| Formula | Space group | System | Method | Remark | Result |
|---|---|---|---|---|---|
| TiAg | Pmma, #51 | +2.4% biaxial strain in the (010) plane | EAM (force field) | without LO-TO splitting | highest zone-center phonon 218 cm-1 |
| Mg3Zn2Se5 | R-3m | - | DD-r2SCANH | - | computed smallest direct gap 2.321 eV |
| LaInF6 | Fm-3m | +1% biaxial strain in the (001) plane | r²SCAN | - | energy relative to the unstrained cell 2.657 meV/atom; mean in-plane stress, positive in tension 1.934 GPa |
| LaAg | Cmcm, #63 | - | GGA-PBEsol | - | density 7.529 g/cm³; mean distance to the nearest neighbour 3.055 Å; lattice constant a 3.932 Å; lattice constant b 11.44 Å; lattice constant c 4.839 Å; mean distance from the La site to its 7 nearest neighbours 3.207 Å |